Calculated properties

At the r2SCAN+D4 level, indium arsenate (InAsO₄) in I4₁/amd shows an orientationally averaged electronic relative permittivity εr,∞ of 3.690, a direction-averaged n(0) of 1.921 and an optical birefringence (extraordinary minus ordinary) of 0.127.
According to DFT (PBEsol), Br2 Cl4 Cs2 S1 in I4/mmm has an orientationally averaged electronic relative permittivity εr,∞ of 3.929, a direction-averaged n(0) of 1.982 and an optical birefringence (extraordinary minus ordinary) of 0.123.
According to r2SCAN+D3(BJ), Al1 Cl6 Cs2 Rb1 in Fm3̄m has an orientationally averaged electronic relative permittivity εr,∞ of 2.578, a direction-averaged n(0) of 1.606 and an optical birefringence (extraordinary minus ordinary) of 0.000.
At the DFT (PBEsol) level, orthorhombic barium disilicide in Pnma (-2% uniaxial strain along [010]) (remark: doubtful) shows an orientationally averaged electronic relative permittivity εr,∞ of 14.19 and a direction-averaged n(0) of 3.767.
According to DFT (PBEsol), ordered AlAs₀.₇₅Sb₀.₂₅ in R3m (remark: doubtful) has an orientationally averaged electronic relative permittivity εr,∞ of 10.28 and a direction-averaged n(0) of 3.207.
According to DFT (PBEsol), Cs2Sr2PBi in P4mm (-1.5% biaxial strain in the (100) plane) (remark: doubtful) has an orientationally averaged electronic relative permittivity εr,∞ of 6.751 and a direction-averaged n(0) of 2.598.
According to DFT (PBEsol), Al1 As4 Ga4 N1 in P1 (remark: doubtful) has an orientationally averaged electronic relative permittivity εr,∞ of 12.69 and a direction-averaged n(0) of 3.562.
According to DFT (PBEsol), La1 Li1 S8 Y4 in I4̄ has an orientationally averaged electronic relative permittivity εr,∞ of 8.473, a direction-averaged n(0) of 2.911 and an optical birefringence (extraordinary minus ordinary) of -0.003.
At the DFT (PBEsol) level, C4 Ge1 Hf2 Ti1 in P3m1 (remark: doubtful) shows an orientationally averaged electronic relative permittivity εr,∞ of 14.53, an average lattice thermal conductivity at room temperature of 28.47 W m⁻¹ K⁻¹, a lattice thermal conductivity perpendicular to the c axis at room temperature of 38.64 W m⁻¹ K⁻¹, a κph ∥ c at room temperature of 8.137 W m⁻¹ K⁻¹, a κl,avg (300 K, no isotope scattering) of 30.64 W m⁻¹ K⁻¹ and a direction-averaged n(0) of 3.812.
According to DFT (PBEsol), ordered In₀.₂Ga₀.₈P₀.₆As₀.₄ in R3m (remark: doubtful) has an orientationally averaged electronic relative permittivity εr,∞ of 12.14 and a direction-averaged n(0) of 3.484.
According to r2SCAN meta-GGA, RbCsAg3AuP2 in Cm (remark: doubtful) has an orientationally averaged electronic relative permittivity εr,∞ of 7.502 and a direction-averaged n(0) of 2.739.
According to r2SCAN meta-GGA, MgCdZn2Te4 in I-4 has an orientationally averaged electronic relative permittivity εr,∞ of 6.916 and a direction-averaged n(0) of 2.630.
According to DFT (PBEsol), Cs1 O2 Tl1 in R3m (remark: doubtful) has an orientationally averaged electronic relative permittivity εr,∞ of 5.614, an average lattice thermal conductivity at room temperature of 3.490 W m⁻¹ K⁻¹, a lattice thermal conductivity perpendicular to the c axis at room temperature of 4.022 W m⁻¹ K⁻¹, a κph ∥ c at room temperature of 2.426 W m⁻¹ K⁻¹, a κl,avg (300 K, no isotope scattering) of 3.491 W m⁻¹ K⁻¹ and a direction-averaged n(0) of 2.369.
According to DFT (PBEsol), Mg1 Pb2 S3 in P3̄m1 (remark: doubtful) has an orientationally averaged electronic relative permittivity εr,∞ of 11.37 and a direction-averaged n(0) of 3.372.
According to DFT (PBEsol), Cd1 S4 Te2 Zn5 in Cm (remark: doubtful) has an orientationally averaged electronic relative permittivity εr,∞ of 7.202 and a direction-averaged n(0) of 2.684.
At the r2SCAN meta-GGA level, Ge3 Si2 Sn1 in Cm (remark: doubtful) shows an orientationally averaged electronic relative permittivity εr,∞ of 15.28 and a direction-averaged n(0) of 3.909.
According to r2SCAN+D4, Ba1 Ca2 O6 Se1 in R3̄ (-1% biaxial strain in the (0001) plane) has an orientationally averaged electronic relative permittivity εr,∞ of 3.563, a direction-averaged n(0) of 1.888 and an optical birefringence (extraordinary minus ordinary) of -0.013.
At the DFT (PBEsol) level, Cs1 I4 In2 Tl1 in P2/m (+1% uniaxial strain along [010], other dimensions held) shows an orientationally averaged electronic relative permittivity εr,∞ of 5.536 and a direction-averaged n(0) of 2.353.
At the DFT (PBEsol) level, ScInPbBr6 in P312 shows an orientationally averaged electronic relative permittivity εr,∞ of 4.773 and a direction-averaged n(0) of 2.185.
At the DFT-LDA level, F2 H1 K3 in Immm shows an orientationally averaged electronic relative permittivity εr,∞ of 2.301 and a direction-averaged n(0) of 1.517.
At the DFT (PBEsol) level, As2 Ca1 Si1 in I4̄2d (remark: doubtful) shows an orientationally averaged electronic relative permittivity εr,∞ of 11.84 and a direction-averaged n(0) of 3.441.
At the r2SCAN meta-GGA level, Hf2 K1 La1 O6 in C2/m shows an orientationally averaged electronic relative permittivity εr,∞ of 3.129 and a direction-averaged n(0) of 1.769.
At the r2SCAN+D3(BJ) level, NaLiCa2AsP in Pmm2 (1 + 1 superlattice) shows an orientationally averaged electronic relative permittivity εr,∞ of 5.640 and a direction-averaged n(0) of 2.375.
At the DFT (PBEsol) level, La1 Li2 Sc1 Te4 in P2/m (remark: doubtful) shows an orientationally averaged electronic relative permittivity εr,∞ of 9.944 and a direction-averaged n(0) of 3.153.